amorphous multicomponent oxide with In, Ga and Zn cations in a mole ratio of 1:3:2, O atom (bonded to 1 In, 1 Ga and 1 Zn; 2.87 Å from the defect) at an O vacancy holding one H (charge +1; as H on metal; the missing O was bonded to 2 In, 1 Ga and 1 Zn; nearest metals In at 2.1 Å, In at 2.2 Å, Ga at 2.2 Å, Zn at 2.6 Å and Zn at 3.6 Å) by LAK on r2SCAN geometries (remark: such values missed their lab check; a learned potential made the glass) => quadrupole coupling C_Q of ¹⁷O 4.16 MHz
amorphous In-Ga-Zn oxide (In:Ga:Zn = 1:1:2), O atom (bonded to 1 In, 1 Ga and 1 Zn at 1.86 to 2.19 Å), defect-free, quenched sample 4 by r2SCAN (remark: such values missed their lab check; a learned potential made the glass; the sign means little, as η is near 1) => quadrupole coupling C_Q of ¹⁷O -3.14 MHz, field-gradient asymmetry η 0.91
amorphous InGaZnO4 of low density (4.75 g/cm³), O atom (bonded to 2 In and 1 Ga; 2.65 Å from the defect) at an O vacancy (charge +2; the missing O was bonded to 1 In, 1 Ga and 1 Zn; nearest metals In at 2.3 Å, Zn at 2.4 Å, Ga at 2.7 Å, Zn at 2.9 Å and Zn at 3.5 Å) by LAK on r2SCAN geometries (remark: such values missed their lab check; a learned potential made the glass; includes a lasting rearrangement of the glass; the sign means little, as η is near 1) => quadrupole coupling C_Q of ¹⁷O -3.41 MHz
amorphous multicomponent oxide with In, Ga and Zn cations in a mole ratio of 3:1:2, O atom (bonded to 3 In and 1 Ga; 3.15 Å from the defect) at interstitial H (charge -1; as a hydroxyl; nearest metals Ga at 2.3 Å, In at 2.7 Å, In at 2.7 Å, Zn at 3.1 Å and In at 3.2 Å) by LAK on r2SCAN geometries (remark: such values missed their lab check; a learned potential made the glass; metals trap two of the electrons, and in HSE06 such forms are almost never as stable as charge +1; includes a lasting rearrangement of the glass) => quadrupole coupling C_Q of ¹⁷O 3.38 MHz
amorphous multicomponent oxide with In, Ga and Zn cations in a mole ratio of 2:1:1, O atom (bonded to 3 In and 1 Zn; to 2 In, 1 Ga and 1 Zn without the defect; 2.66 Å from the defect) at interstitial H (charge -1; as H on metal; nearest metals In at 1.8 Å, Zn at 1.9 Å, Zn at 1.9 Å, Zn at 2.3 Å and Ga at 3.2 Å) by r2SCAN (remark: such values missed their lab check; a learned potential made the glass; usually not the lowest form at this charge; the sign means little, as η is near 1) => quadrupole coupling C_Q of ¹⁷O -3.62 MHz, field-gradient asymmetry η 0.99
amorphous multicomponent oxide with In, Ga and Zn cations in a mole ratio of 4:2:3, O atom (bonded to 1 In and 2 Ga; 2.97 Å from the defect) at interstitial H (charge +1; as a hydroxyl; nearest metals Zn at 2.5 Å, Zn at 2.5 Å, In at 2.5 Å, Ga at 2.8 Å and Ga at 2.8 Å) by HSE06 on r2SCAN geometries (remark: such values missed their lab check; a learned potential made the glass) => quadrupole coupling C_Q of ¹⁷O 5.87 MHz
amorphous multicomponent oxide with In, Ga and Zn cations in a mole ratio of 4:1:1, O atom (neighbours In at 2.03 Å (which has 5 O), In at 2.09 Å (5 O), In at 2.19 Å (6 O); 2.68 Å from the defect) at an O vacancy (charge +2; the missing O was bonded to 3 In and 1 Ga; nearest metals Ga at 2.1 Å, In at 2.5 Å, In at 2.5 Å, In at 2.6 Å and Zn at 2.8 Å) by HSE06 on r2SCAN geometries (remark: such values missed their lab check; a learned potential made the glass) => quadrupole coupling C_Q of ¹⁷O 5.53 MHz, field-gradient asymmetry η 0.62
amorphous multicomponent oxide with In, Ga and Zn cations in a mole ratio of 2:2:1, O atom (bonded to 2 In and 2 Ga; to 1 In, 2 Ga and 1 Zn without the defect; 3.96 Å from the defect) at interstitial H (charge -1; as H on metal; nearest metals Zn at 1.6 Å, In at 2.3 Å, In at 2.6 Å, Ga at 3.4 Å and In at 3.6 Å) by LAK on r2SCAN geometries (remark: such values missed their lab check; a learned potential made the glass; usually not the lowest form at this charge) => quadrupole coupling C_Q of ¹⁷O 2.80 MHz
amorphous multicomponent oxide with In, Ga and Zn cations in a mole ratio of 5:1:6, O atom (bonded to 2 In and 1 Ga; 2.72 Å from the defect) at interstitial H (charge -1; as H on metal; nearest metals Zn at 1.9 Å, In at 2.0 Å, In at 2.2 Å, Zn at 3.2 Å and Ga at 3.3 Å) by LAK on r2SCAN geometries (remark: such values missed their lab check; a learned potential made the glass; usually not the lowest form at this charge) => quadrupole coupling C_Q of ¹⁷O 4.80 MHz
amorphous In-Ga oxide (In:Ga = 1:2), O atom (bonded to 2 In and 2 Ga; 3.73 Å from the defect) at interstitial H (charge +1; as a hydroxyl; nearest metals Ga at 2.4 Å, Ga at 2.4 Å, Ga at 2.7 Å, Ga at 2.8 Å and Ga at 3.0 Å) by r2SCAN (remark: such values missed their lab check; a learned potential made the glass; includes a lasting rearrangement of the glass) => quadrupole coupling C_Q of ¹⁷O 3.68 MHz, field-gradient asymmetry η 0.23
amorphous In-Ga oxide (In:Ga = 3:1), O atom (neighbours In at 2.08 Å (which has 4 O), In at 2.09 Å (5 O), In at 2.63 Å (6 O); 3.28 Å from the defect) at an O vacancy (charge 0; the missing O was bonded to 3 In and 1 Ga; nearest metals In at 1.9 Å, In at 2.2 Å, In at 2.5 Å, Ga at 3.1 Å and Ga at 3.5 Å) by LAK on r2SCAN geometries (remark: such values missed their lab check; a learned potential made the glass; it may ionize in a larger cell; includes a lasting rearrangement of the glass) => quadrupole coupling C_Q of ¹⁷O 3.97 MHz, field-gradient asymmetry η 0.46
amorphous oxide of Ga and Zn in the atomic ratio 5:1, O atom (of a hydroxyl; neighbours Ga at 1.86 Å (which has 4 O), Zn at 2.15 Å (4 O); H at 0.972 Å; 0.97 Å from the defect) at interstitial H (charge -1; as a hydroxyl; nearest metals Ga at 2.3 Å, Zn at 2.8 Å, Ga at 3.0 Å, Ga at 3.1 Å and Ga at 3.1 Å) by HSE06 on r2SCAN geometries (remark: such values missed their lab check; a learned potential made the glass; metals trap two of the electrons, and in HSE06 such forms are almost never as stable as charge +1; the sign means little, as η is near 1) => quadrupole coupling C_Q of ¹⁷O -7.05 MHz, field-gradient asymmetry η 0.98
amorphous oxide of In and Ga in the atomic ratio 1:5, O atom (bonded to 1 In and 2 Ga at 1.84 to 2.11 Å), defect-free, quenched sample 1 by r2SCAN with semicore states (remark: such values missed their lab check; a learned potential made the glass) => quadrupole coupling C_Q of ¹⁷O 5.61 MHz
amorphous multicomponent oxide with In, Ga and Zn cations in a mole ratio of 1:2:1, O atom (bonded to 2 In, 1 Ga and 1 Zn; 3.15 Å from the defect) at an O vacancy holding one H (charge -1; as H on metal; the missing O was bonded to 1 In, 1 Ga and 1 Zn; nearest metals Ga at 1.7 Å, In at 2.1 Å, Zn at 2.5 Å, Ga at 2.9 Å and Ga at 3.1 Å) by r2SCAN (remark: such values missed their lab check; a learned potential made the glass; it may ionize in a larger cell; metals trap two of the electrons, and in HSE06 such forms are almost never as stable as charge +1) => quadrupole coupling C_Q of ¹⁷O -2.18 MHz, field-gradient asymmetry η 0.60
amorphous oxide of In and Zn in the atomic ratio 1:1, O atom (bonded to 2 In and 1 Zn at 2.00 to 2.14 Å), defect-free, quenched sample 4 by HSE06 on r2SCAN geometries (remark: such values missed their lab check; a learned potential made the glass) => quadrupole coupling C_Q of ¹⁷O 5.04 MHz
amorphous multicomponent oxide with In, Ga and Zn cations in a mole ratio of 3:2:1, O atom (bonded to 1 In, 1 Ga and 1 Zn at 1.85 to 2.09 Å), defect-free, quenched sample 2 by r2SCAN with semicore states (remark: such values missed their lab check; a learned potential made the glass) => quadrupole coupling C_Q of ¹⁷O 5.56 MHz